Calculated properties

MACE-MPA-0 (machine-learned potential) gives FeCuB2 in Imm2 a bulk modulus of 152 GPa. PET-MAD-S 1.6 (machine-learned potential) gives SrAl3Si in I4mm a bulk modulus of 62 GPa. r2SCAN+rVV10 predicts that trigonal NiSbTe in P3m1 has a bulk modulus of 51 GPa. r2SCAN meta-GGA gives hexagonal AuAgY2Te in P-6m2 a bulk modulus of 67 GPa. GGA-PBEsol predicts that tetragonal Cd2Sr2SiGe in P4mm has a bulk modulus of 48 GPa. GFN1-xTB (tight binding) gives rhombohedral AlGa2In2P5 in R3m a bulk modulus of 70 GPa. MACE-MPA-0 (machine-learned potential) gives rhombohedral Zr2SbS in R3m a bulk modulus of 122 GPa. GGA-PBEsol gives MgZn2Al3 in Cmmm a bulk modulus of 73 GPa. HSE06 hybrid DFT gives monoclinic VNbSc2O7 in Cm a bulk modulus of 136 GPa. GGA-PBEsol gives tetragonal GaAgZr4 in I422 a bulk modulus of 116 GPa. GGA-PBEsol gives monoclinic YScLi2Se4 in P2/m a bulk modulus of 48 GPa. SevenNet-l3i5 (machine-learned potential) gives monoclinic AlMgAgTe3 in Cm a bulk modulus of 38 GPa. PET-OMAD-S+D3(BJ) (machine-learned potential) gives Cu2GaAlTe4 in I-42m a bulk modulus of 60 GPa. GGA-PBEsol gives orthorhombic Ti2ZrWN4 in Pmm2 a bulk modulus of 307 GPa. GGA-PBEsol gives orthorhombic Zn3AgIr2 in Cmmm a bulk modulus of 191 GPa. MACE-MPA-0 (machine-learned potential) predicts that La3YC8 in Immm has a bulk modulus of 105 GPa. GGA-PBEsol predicts that tetragonal CdZn5Ni4Pd2 in I4/mmm has a bulk modulus of 163 GPa. GGA-PBEsol predicts that tetragonal calcium selenate in I-4 has a bulk modulus of 5 GPa. GGA-PBEsol gives tetragonal InAgAu2 in I4/mmm a bulk modulus of 128 GPa. GGA-PBEsol gives Al2SeS in P2/m a bulk modulus of 30 GPa. PET-OMat-S (machine-learned potential) predicts that Ca2EuZn2Ga in I4/mmm has a bulk modulus of 34 GPa. PET-OMAD-S (machine-learned potential) gives rhombohedral VZnN2 in R-3m a bulk modulus of 243 GPa. PET-OMAD-S (machine-learned potential) predicts that CuAlSeTe in Cc has a bulk modulus of 62 GPa. GGA-PBEsol predicts that tetragonal Pt3V5 in P-4m2 has a bulk modulus of 247 GPa.